DFT results

formula, space group, theory, remark, energy of mixing from GeSi2O6 and SnSi2O6 in the C222 structure [meV/atom]
Ge1 O12 Si4 Sn1, No. 21, DFT-PBEsol, doubtful: the cell and its end members may not have kept one structure, 4.095